{"formula": "Cu-Cu contact between fcc (001) faces with interfacial C at 7 at/nm²", "case": "bottom-to-top order, close-packed directions parallel", "xc": "LAK + Landauer transport", "remark": "the same calculation in r2SCAN missed its lab check on sharp joins of pure metals; an idealized interface", "AR [fΩ m²]": 0.506, "R̄ [%]": 35.9, "Landauer conductance per unit area [×10¹⁵ S/m²]": 0.7102}
{"formula": "one added water molecule (whole or as two hydroxyls) in amorphous InGaZnO4 of low density (4.75 g/cm³)", "case": "at a site beside a void where it rests at charge 0 as two hydroxyls, with O bonded to In at 2.08 Å, In at 2.10 Å, and O bonded to In at 2.03 Å", "xc": "DD-PBE0", "remark": "a learned potential made the glass; not checked against measurements, and a related check on crystals missed; one site in one model", "dissociation energy ΔE_diss (intact molecule → two hydroxyls) [eV]": -0.55}
{"formula": "aluminum-doped 4H-SiC (P6_3mc) containing 1.3×10²¹ cm⁻³ of substitutional Al_C (2.78% of that sublattice)", "case": "neutral dopants periodically arranged on quasi-cubic sites (4 Si neighbors, symmetry 3m), undoped lattice constants from r2SCAN, SOC omitted", "xc": "TASK on r²SCAN geometries", "remark": "not checked against measurements; another form is close in energy, and other methods may prefer it; one dopant per cell can't show mixed charge states", "number of free charge carriers in the host bands per impurity atom": 0.00}
{"formula": "SiOCH model surface of methylated a-SiO2 (2.8 Si-CH3/nm², 1.4 OH/nm²)", "case": "reaction EtSH → SEt* + H* (by S-H scission, opening one of the surface's Si-O bonds; EtSH = ethanethiol), 1.45 nm² slab cell, gas phase at 10 Pa", "xc": "transition-state theory on optB88-vdW//r²SCAN+rVV10", "remark": "r2SCAN+rVV10 missed its lab check on sticking probabilities; one patch of a glass that a learned potential made; the slab may have a lower form", "Arrhenius activation energy at 250 °C, relative to the adsorbed state [eV]": 1.51, "log10(k/s⁻¹) from the adsorbed state at 250 °C": -3.4, "log10 k_r (reverse reaction, k_r in s⁻¹) at 250 °C": 3.2, "log₁₀ of the forward reaction rate per surface site (s⁻¹) at 250 °C, back reaction ignored": -8.6}
{"formula": "reaction [V(OH)(H2O)5]²⁺ ⇌ [V(OH)2(H2O)4]⁺ + H⁺ in aqueous solution", "xc": "LC-ωPBE-D3(BJ)/SMD//B3LYP-D4 with no outer waters and a literature proton hydration energy", "remark": "the same calculation in ωB97M-V/SMD missed its lab check; the method's mean absolute error on like measurements is 4.1 log units", "pK_a at 25 °C": 2.7}
{"formula": "HCO(ads) → CO(ads) + H(ads) on the Ir(211) surface", "xc": "harmonic transition-state theory on rev-vdW-DF2", "remark": "this method missed its lab check on barriers; the saddle is mainly another motion than the bond's breaking", "log10 k_f(200 °C) in s⁻¹": 8.8, "log10 k_f(300 °C) in s⁻¹": 9.7, "log10 k_f(400 °C) in s⁻¹": 10.4, "lg(k_rev/s⁻¹) at 300 °C, site-normalised, unit coverages": -1.8}
{"formula": "Cu lattice-matched in-plane to an Fe(100) substrate", "xc": "r²SCAN+rVV10", "remark": "this method missed its lab check on wetting", "layer 1 addition energy per atom, relative to the equilibrium bulk metal (negative: wets) [eV]": 0.03, "differential formation energy per atom of monolayer 2 (reference: unstrained bulk metal) [eV]": -0.02, "differential formation energy per atom of monolayer 3 (reference: unstrained bulk metal) [eV]": 0.04, "Δγ for the first monolayer, bulk-metal reference [J/m²]": 0.06, "E_b(1 ML) = (E_slab + N E_atom − E_ML/slab)/N [eV]": 4.11, "overlayer-to-subsurface energy difference per atom, E_sub − E_surf, for the first ML capped by one substrate layer [eV]": 0.59}
{"formula": "TiN", "sg": "Fm-3m", "case": "in uniaxial strain normal to (100), lateral lattice held", "xc": "DFT (PBEsol)", "true stress σ at a tensile strain of 1.2% [GPa]": 7.33, "true stress σ at a tensile strain of 3% [GPa]": 16.3, "true stress σ at a tensile strain of 6% [GPa]": 27.3}
{"formula": "a 5-atom Al cluster on Co(0001)", "case": "lowest flat-lying form", "xc": "RPBE", "r_min(Al-Al) within the cluster [Å]": 2.69, "shortest distance to a surface Co atom [Å]": 2.39, "cluster net charge from Bader analysis [e]": 3.28, "cluster net spin magnetic moment from Hirshfeld analysis [Bohr magnetons]": 0.5, "cluster/support interaction energy with the isolated cluster kept at its adsorbed geometry (positive for attraction) [eV]": 9.44}
{"formula": "decomposition of Si2H6* into SiH3SiH2* and H* over Si-terminated C54 TiSi2(111) with CH3CH(CH3)O preadsorbed at 4.4 × 10¹⁴ cm⁻²", "case": "A = 1.36 nm²", "xc": "r²SCAN+rVV10//rev-vdW-DF2", "remark": "not checked against measurements; the surface itself rearranges; the layer rearranges into a lower form than its reference; an adsorbed state may be short-lived; the layer rearranges into a higher form than its reference, and a lower one may exist; the layer has a lower arrangement that the search missed; the search may have missed a lower arrangement of the layer", "energy of reaction with all species adsorbed separately [eV]": 0.44}
{"formula": "C at an interstitial site near the interface between (1-100)-oriented 4H-SiC and its SiO2 overlayer", "case": "0.9 Å into the 4H-SiC from interface 1, bonded to 3 C at charge +2, bonded to 3 C + 1 Si at charge -4", "xc": "DFT (r2SCAN)", "remark": "one site in one model; includes a wider rearrangement of the stack; the defect moves or rebonds away from this site; not converged with the cell's size; an unsure charge correction; the same calculation in HSE06 missed its lab check", "defect level (0/-2) above E_V of 4H-SiC [eV]": 1.70, "defect level (-2/-3) above E_V of 4H-SiC [eV]": 2.28}
{"formula": "amorphous In-Ga-O with In:Ga = 2:1", "case": "O atom (neighbours Ga at 1.84 Å (which has 4 O), In at 2.13 Å (5 O), In at 2.28 Å (5 O), In at 2.29 Å (6 O); 2.7 Å from the defect) at an O vacancy holding one H (charge +1; as H on metal; the missing O was bonded to 2 In and 1 Ga; nearest metals In at 2.0 Å, In at 2.1 Å, Ga at 2.8 Å, In at 3.1 Å and Ga at 3.2 Å)", "xc": "HSE06 ΔSCF on r²SCAN geometries", "remark": "not checked against measurements; a learned potential made the glass; includes a lasting rearrangement of the glass; without the cell's charged background, about 0.2 eV higher per unit of positive charge", "ΔE_B(O 1s) with respect to the pristine-film O average [eV]": 0.50}
{"formula": "gas-phase dissociative electron attachment e⁻ + Ge(CH2SiMe3)Cl3 → Ge(CH2SiMe3)Cl2 + Cl⁻", "xc": "PBE0-D3(BJ)//ωB97X-D3(BJ)", "remark": "not checked against measurements", "thermodynamic threshold energy at 0 K [eV]": 0.41}
{"formula": "Ru", "sg": "P63/mmc", "case": "solute Mo on the (0001) surface, unreconstructed vicinal (01-19), alternating A/B steps, avg. terrace width 10.5 Å, substitution site: top-layer Ru at base of close-packed A step (square microfacet), 1 Mo/8.1 Å of step", "xc": "DFT (PBEsol)", "remark": "converged only to about 0.04 eV", "change in work function (Φ − Φ_clean) [eV]": 0.01}
{"formula": "fluorinated α-Al2O3(0001), with 10.2 F per nm²", "case": "reaction Al(CH3)2* + F* + CH4(g) → Al(CH3)3* + HF(g) at a top Al atom (originally bonded to 3 F and 3 O), in a rebuilt form of the surface, 1.37 nm² cell", "xc": "r²SCAN+rVV10", "remark": "not checked against measurements; a state may be metastable; the starting site has a lower form; the surface has many rebuilt forms, and lower ones may exist", "reaction energy of the ligand's uptake [eV]": 2.24}
{"formula": "YF3(010) facet", "case": "reaction Y(NH3)2* + 3 F* → Y vacancy + YF3(NH3)2(g) at a top Y atom (originally bonded to 8 F), cell area 1.66 nm²", "xc": "ωB97M-V//r²SCAN+rVV10", "remark": "not checked against measurements; a state may be metastable", "etch product desorption energy [eV]": 4.70}
{"formula": "w-Al0.67Sc0.33N:La with La at 8.33% of cation sites", "case": "(0001) layer under equibiaxial strain of +3%, one Al28Sc16La4N48 special quasi-random cell, domain-wall-free polarity inversion through the h-BN-like layered structure", "xc": "r²SCAN+rVV10", "remark": "not checked against measurements", "barrier height for polarization switching [meV per formula unit]": 148.2, "energy of the switched state referenced to the as-built state, dopants staying on the same sites [meV per formula unit]": 11.4, "half of the polarisation reversal 2P_s along the c-axis [μC/cm²]": 84.8}
{"formula": "TlMgLi2", "sg": "Fm-3m", "case": "after r2SCAN structural relaxation", "xc": "r²SCAN + spin-orbit coupling + Boltzmann transport with a constant mean free path", "remark": "not checked against measurements", "three-axis average of the transverse orbital MR at a field-mean free path product of 100 T nm [%]": 0.51, "three-axis average of the transverse orbital MR at a field-mean free path product of 1000 T nm [%]": 27, "longitudinal Lorentz-force magnetoresistance Δρ/ρ_0 (three-axis mean, B × mean free path = 100 T nm) [%]": 0.30, "longitudinal Lorentz-force magnetoresistance Δρ/ρ_0 (three-axis mean, B × mean free path = 1000 T nm) [%]": 15}
{"formula": "gaseous CdI⁺", "case": "singlet, cation of: cadmium monoiodide", "xc": "ωB97X-D3(BJ)", "Cd partial atomic charge (Hirshfeld) [e]": 0.92, "I partial atomic charge (Hirshfeld) [e]": 0.08}
{"formula": "ion-pair production in the gas phase (e + MoO2(OH)2 → MoO(OH)2⁺ + O⁻ + e)", "xc": "r²SCAN-D4//ωB97X-D3(BJ)", "remark": "not checked against measurements", "thermodynamic threshold energy at 0 K [eV]": 13.13}
{"formula": "RuSi", "sg": "Pm-3m", "case": "free-standing 0.41 nm thick (110) film, conduction along [001] at 300 K, 2 atomic planes thick", "xc": "PBEsol on rescaled r²SCAN geometries", "remark": "not checked against measurements", "width-normalized ballistic conductance [G₀/nm]": 5.25, "area-normalized ballistic conductance [×10¹⁵ S/m²]": 0.989, "ballistic conductance per area normalized to the bulk value": 2.17, "(σ/τ)/(σ/τ)_bulk at equal constant τ": 0.949}
{"formula": "atomic H adsorbed on Mo(321) precovered with 9.0 C per nm²", "case": "1.11 nm² cell", "xc": "rev-vdW-DF2", "remark": "the surface itself rearranges; the search may have missed a lower arrangement of the layer; may include a further rebuilding of the surface", "net Bader charge of the adsorbate [e]": -0.41, "work function shift upon adsorption [eV]": 0.05, "maximum harmonic vibrational wavenumber of the adsorbate [1/cm]": 1269}
{"formula": "P substituting for Ir at the metastable form of the coincidence interface of IrAl(110) with O-terminated α-quartz SiO2(0001)", "case": "solute coverage 1 atom per 1.27 nm², 10:6 coincidence cell, 0° rotation, SiO2 strained 1.4% and -0.6%", "xc": "DFT (r2SCAN)", "remark": "this method missed its lab check; an idealized interface, with no sites tried inside the SiO2; the partner has distorted; the clean interface may be only metastable; the host has moments that may be an artifact; the conductor would break within itself first; the fracture surfaces are metastable; the bare oxygen-rich face may have a lower form", "solute-induced change in the work of separation per solute atom in the Rice-Wang model, solute on the IrAl side after fracture (negative = embrittling) [eV]": 0.33, "change in interfacial work of separation ΔW_sep per area, solute on the IrAl side after fracture [J/m²]": 0.04}
{"formula": "isolated neutral Cd–In atom pair", "case": "collision: head-on, energy: CM frame, electronic state: lowest found", "xc": "scalar-relativistic r²SCAN", "remark": "not checked against measurements", "minimum internuclear distance at a collision energy of 1 eV [Å]": 2.249, "minimum internuclear distance at a collision energy of 3 eV [Å]": 2.049, "minimum internuclear distance at a collision energy of 10 eV [Å]": 1.779, "minimum internuclear distance at a collision energy of 30 eV [Å]": 1.518, "minimum internuclear distance at a collision energy of 100 eV [Å]": 1.235, "minimum internuclear distance at a collision energy of 300 eV [Å]": 0.975}